First-principles data

crystal & space group & functional & result \\
\hline
ZrPd2Zn3 & #99 & r²SCAN & plasma frequency 5.21 eV; rms band velocity at the Fermi level 5.88 ×10⁵ m/s; ρλ 11.6 ×10⁻¹⁶ Ω m²; lowest plasma frequency ω_p 4.27 eV; maximum Drude plasma frequency 5.63 eV; ρλ along the most favorable axis 9.68 ×10⁻¹⁶ Ω m² \\
Bi3AsSe2 & #15 & r2SCAN+rVV10 & plasma frequency 6.43 eV; rms band velocity at the Fermi level 9.32 ×10⁵ m/s; ρλ 11.9 ×10⁻¹⁶ Ω m²; lowest plasma frequency ω_p 4.86 eV; maximum Drude plasma frequency 7.24 eV; ρλ along the most favorable axis 9.59 ×10⁻¹⁶ Ω m² \\
Ca3Pd4Ga7 & #12 & r²SCAN & plasma frequency 3.96 eV; rms band velocity at the Fermi level 5.72 ×10⁵ m/s; ρλ 19.0 ×10⁻¹⁶ Ω m²; lowest plasma frequency ω_p 3.00 eV; maximum Drude plasma frequency 4.96 eV; ρλ along the most favorable axis 12.4 ×10⁻¹⁶ Ω m² \\
Ag2Au6In & #12 & r²SCAN & plasma frequency 7.23 eV; rms band velocity at the Fermi level 11.6 ×10⁵ m/s; ρλ 11.4 ×10⁻¹⁶ Ω m²; lowest plasma frequency ω_p 6.55 eV; maximum Drude plasma frequency 7.75 eV; ρλ along the most favorable axis 10.0 ×10⁻¹⁶ Ω m² \\
Sc2Ir12Si7 & #174 & r²SCAN & plasma frequency 1.98 eV; rms band velocity at the Fermi level 2.84 ×10⁵ m/s; ρλ 38.2 ×10⁻¹⁶ Ω m²; lowest plasma frequency ω_p 1.40 eV; maximum Drude plasma frequency 2.79 eV; ρλ along the most favorable axis 20.5 ×10⁻¹⁶ Ω m² \\
MgGaSn2 & #123 & r²SCAN & plasma frequency 8.99 eV; rms band velocity at the Fermi level 13.5 ×10⁵ m/s; ρλ 8.65 ×10⁻¹⁶ Ω m²; lowest plasma frequency ω_p 7.62 eV; maximum Drude plasma frequency 9.59 eV; ρλ along the most favorable axis 7.77 ×10⁻¹⁶ Ω m² \\
V4SiAs2 & #140 & r²SCAN & plasma frequency 1.99 eV; rms band velocity at the Fermi level 1.86 ×10⁵ m/s; ρλ 24.8 ×10⁻¹⁶ Ω m²; lowest plasma frequency ω_p 1.73 eV; maximum Drude plasma frequency 2.43 eV; ρλ along the most favorable axis 18.0 ×10⁻¹⁶ Ω m² \\
Ni5CuGe3 & #193 & r²SCAN & plasma frequency 4.21 eV; rms band velocity at the Fermi level 4.17 ×10⁵ m/s; ρλ 12.6 ×10⁻¹⁶ Ω m²; lowest plasma frequency ω_p 4.10 eV; maximum Drude plasma frequency 4.27 eV; ρλ along the most favorable axis 11.6 ×10⁻¹⁶ Ω m² \\
MgAu3Zn3 & #148 & r²SCAN & plasma frequency 5.28 eV; rms band velocity at the Fermi level 8.26 ×10⁵ m/s; ρλ 15.5 ×10⁻¹⁶ Ω m²; lowest plasma frequency ω_p 5.04 eV; maximum Drude plasma frequency 5.39 eV; ρλ along the most favorable axis 15.0 ×10⁻¹⁶ Ω m² \\
Pd2PtBi4 & #12 & r2SCAN+rVV10 & plasma frequency 5.36 eV; rms band velocity at the Fermi level 8.14 ×10⁵ m/s; ρλ 14.6 ×10⁻¹⁶ Ω m²; lowest plasma frequency ω_p 4.42 eV; maximum Drude plasma frequency 6.11 eV; ρλ along the most favorable axis 11.7 ×10⁻¹⁶ Ω m² \\
Mg8PdAu2 & #71 & r²SCAN & plasma frequency 5.96 eV; rms band velocity at the Fermi level 8.75 ×10⁵ m/s; ρλ 12.8 ×10⁻¹⁶ Ω m²; lowest plasma frequency ω_p 5.42 eV; maximum Drude plasma frequency 6.61 eV; ρλ along the most favorable axis 11.2 ×10⁻¹⁶ Ω m² \\
Ti2CoPd & #123 & r²SCAN & plasma frequency 4.05 eV; rms band velocity at the Fermi level 3.10 ×10⁵ m/s; ρλ 9.98 ×10⁻¹⁶ Ω m²; lowest plasma frequency ω_p 2.44 eV; maximum Drude plasma frequency 4.64 eV; ρλ along the most favorable axis 7.71 ×10⁻¹⁶ Ω m² \\
Na5U2Cl12 & #2 & r2SCAN+U & plasma frequency 0.19 eV; rms band velocity at the Fermi level 0.19 ×10⁵ m/s; ρλ 301 ×10⁻¹⁶ Ω m²; lowest plasma frequency ω_p 0.10 eV; maximum Drude plasma frequency 0.29 eV; ρλ along the most favorable axis 140 ×10⁻¹⁶ Ω m² \\
DyNiGa4 & Cmcm & r²SCAN & plasma frequency 4.80 eV; rms band velocity at the Fermi level 7.05 ×10⁵ m/s; ρλ 16.2 ×10⁻¹⁶ Ω m²; lowest plasma frequency ω_p 3.61 eV; maximum Drude plasma frequency 5.51 eV; ρλ along the most favorable axis 13.0 ×10⁻¹⁶ Ω m² \\
Au2BiSb2 & #166 & r2SCAN+rVV10 & plasma frequency 5.58 eV; rms band velocity at the Fermi level 8.44 ×10⁵ m/s; ρλ 14.2 ×10⁻¹⁶ Ω m²; lowest plasma frequency ω_p 5.30 eV; maximum Drude plasma frequency 5.72 eV; ρλ along the most favorable axis 13.8 ×10⁻¹⁶ Ω m² \\
BaLa2Ag2Sn2 & #166 & r²SCAN & plasma frequency 0.57 eV; rms band velocity at the Fermi level 2.38 ×10⁵ m/s; ρλ 390 ×10⁻¹⁶ Ω m²; lowest plasma frequency ω_p 0.55 eV; maximum Drude plasma frequency 0.61 eV; ρλ along the most favorable axis 313 ×10⁻¹⁶ Ω m² \\
Ti2Ge & #140 & r²SCAN & plasma frequency 3.35 eV; rms band velocity at the Fermi level 3.84 ×10⁵ m/s; ρλ 18.2 ×10⁻¹⁶ Ω m²; lowest plasma frequency ω_p 2.68 eV; maximum Drude plasma frequency 4.40 eV; ρλ along the most favorable axis 11.2 ×10⁻¹⁶ Ω m² \\
Ta3AuN & #63 & r²SCAN & plasma frequency 2.94 eV; rms band velocity at the Fermi level 3.45 ×10⁵ m/s; ρλ 21.1 ×10⁻¹⁶ Ω m²; lowest plasma frequency ω_p 2.64 eV; maximum Drude plasma frequency 3.30 eV; ρλ along the most favorable axis 17.5 ×10⁻¹⁶ Ω m² \\
ScMgBi2 & #160 & r2SCAN+rVV10 & plasma frequency 4.26 eV; rms band velocity at the Fermi level 6.20 ×10⁵ m/s; ρλ 19.4 ×10⁻¹⁶ Ω m²; lowest plasma frequency ω_p 3.40 eV; maximum Drude plasma frequency 5.59 eV; ρλ along the most favorable axis 12.5 ×10⁻¹⁶ Ω m² \\
MgHfAuZn & #216 & r²SCAN & plasma frequency 5.40 eV; rms band velocity at the Fermi level 7.51 ×10⁵ m/s; ρλ 13.0 ×10⁻¹⁶ Ω m² \\
CeAu2Al2 & #129 & r²SCAN & plasma frequency 3.70 eV; rms band velocity at the Fermi level 4.41 ×10⁵ m/s; ρλ 17.4 ×10⁻¹⁶ Ω m²; lowest plasma frequency ω_p 2.86 eV; maximum Drude plasma frequency 4.06 eV; ρλ along the most favorable axis 15.1 ×10⁻¹⁶ Ω m² \\
Hf3Zr3Pt4 & #6 & r²SCAN & plasma frequency 2.88 eV; rms band velocity at the Fermi level 2.58 ×10⁵ m/s; ρλ 16.8 ×10⁻¹⁶ Ω m²; lowest plasma frequency ω_p 2.67 eV; maximum Drude plasma frequency 2.99 eV; ρλ along the most favorable axis 15.3 ×10⁻¹⁶ Ω m² \\
Sr2LaPt4Sn3 & #115 & r²SCAN & plasma frequency 3.26 eV; rms band velocity at the Fermi level 4.78 ×10⁵ m/s; ρλ 23.4 ×10⁻¹⁶ Ω m²; lowest plasma frequency ω_p 2.26 eV; maximum Drude plasma frequency 3.65 eV; ρλ along the most favorable axis 18.9 ×10⁻¹⁶ Ω m² \\
MgNbPd2 & #123 & r²SCAN & plasma frequency 5.23 eV; rms band velocity at the Fermi level 5.96 ×10⁵ m/s; ρλ 11.5 ×10⁻¹⁶ Ω m²; lowest plasma frequency ω_p 4.82 eV; maximum Drude plasma frequency 5.42 eV; ρλ along the most favorable axis 10.3 ×10⁻¹⁶ Ω m² \\
Zr6TaIn5 & #65 & r²SCAN & plasma frequency 2.55 eV; rms band velocity at the Fermi level 2.97 ×10⁵ m/s; ρλ 24.4 ×10⁻¹⁶ Ω m²; lowest plasma frequency ω_p 2.16 eV; maximum Drude plasma frequency 2.77 eV; ρλ along the most favorable axis 21.1 ×10⁻¹⁶ Ω m² \\
Mn2AuBr8 & #12 & r2SCAN+U+rVV10 & plasma frequency 0.69 eV; rms band velocity at the Fermi level 1.72 ×10⁵ m/s; ρλ 213 ×10⁻¹⁶ Ω m²; lowest plasma frequency ω_p 0.26 eV; maximum Drude plasma frequency 1.12 eV; ρλ along the most favorable axis 88.3 ×10⁻¹⁶ Ω m² \\
Ca3Pd4Al4 & #71 & r²SCAN & plasma frequency 4.13 eV; rms band velocity at the Fermi level 5.51 ×10⁵ m/s; ρλ 17.6 ×10⁻¹⁶ Ω m²; lowest plasma frequency ω_p 3.63 eV; maximum Drude plasma frequency 4.67 eV; ρλ along the most favorable axis 13.7 ×10⁻¹⁶ Ω m² \\
SrMg5Cu2 & #71 & r²SCAN & plasma frequency 5.83 eV; rms band velocity at the Fermi level 7.69 ×10⁵ m/s; ρλ 11.9 ×10⁻¹⁶ Ω m²; lowest plasma frequency ω_p 5.47 eV; maximum Drude plasma frequency 6.45 eV; ρλ along the most favorable axis 9.98 ×10⁻¹⁶ Ω m² \\
BaPtCuGa5 & #44 & r²SCAN & plasma frequency 4.77 eV; rms band velocity at the Fermi level 7.02 ×10⁵ m/s; ρλ 16.2 ×10⁻¹⁶ Ω m²; lowest plasma frequency ω_p 4.03 eV; maximum Drude plasma frequency 5.30 eV; ρλ along the most favorable axis 13.2 ×10⁻¹⁶ Ω m² \\
Ca2Cu4Al5 & #69 & r²SCAN & plasma frequency 4.03 eV; rms band velocity at the Fermi level 6.18 ×10⁵ m/s; ρλ 20.1 ×10⁻¹⁶ Ω m²; lowest plasma frequency ω_p 3.32 eV; maximum Drude plasma frequency 4.37 eV; ρλ along the most favorable axis 17.5 ×10⁻¹⁶ Ω m² \\
MgCoRh2C & #123 & r²SCAN & plasma frequency 2.43 eV; rms band velocity at the Fermi level 2.75 ×10⁵ m/s; ρλ 24.1 ×10⁻¹⁶ Ω m²; lowest plasma frequency ω_p 2.08 eV; maximum Drude plasma frequency 3.00 eV; ρλ along the most favorable axis 17.2 ×10⁻¹⁶ Ω m² \\
La2Pd2Zn15 & #166 & r²SCAN & plasma frequency 3.71 eV; rms band velocity at the Fermi level 4.94 ×10⁵ m/s; ρλ 18.9 ×10⁻¹⁶ Ω m²; lowest plasma frequency ω_p 3.33 eV; maximum Drude plasma frequency 4.37 eV; ρλ along the most favorable axis 14.3 ×10⁻¹⁶ Ω m² \\